Calculations on Br6NaNpTl (No. 163) with r2SCAN+U yield a net magnetic moment μ of 0.33 μ_B/atom.